Computed values

CaAu$_3$Sb [P2$_1$/c] by r2SCAN meta-GGA -> resistivity–mean free path product along the worst axis 34.6 ×10⁻¹⁶ Ω m²
La$_2$Pt$_4$AgGa$_3$ [P-4m2] by r2SCAN meta-GGA -> resistivity–mean free path product along the worst axis 24.9 ×10⁻¹⁶ Ω m²
Y$_2$ScCu$_3$Ga$_4$ [P-4m2] by r2SCAN meta-GGA -> resistivity–mean free path product along the worst axis 64.4 ×10⁻¹⁶ Ω m²
NbVB [I4/mmm] by r2SCAN meta-GGA -> resistivity–mean free path product along the worst axis 17.5 ×10⁻¹⁶ Ω m²
Ca2InSi2 [P4/mbm] by r2SCAN meta-GGA -> resistivity–mean free path product along the worst axis 25.6 ×10⁻¹⁶ Ω m²
TiMo$_3$Mn$_2$B$_4$ [Amm2] by r2SCAN meta-GGA -> resistivity–mean free path product along the worst axis 29.4 ×10⁻¹⁶ Ω m²
LaAuBi [C2/m] by r2SCAN+rVV10 -> resistivity–mean free path product along the worst axis 67.9 ×10⁻¹⁶ Ω m²
La$_3$RuAg [P-1] by r2SCAN meta-GGA -> resistivity–mean free path product along the worst axis 34.3 ×10⁻¹⁶ Ω m²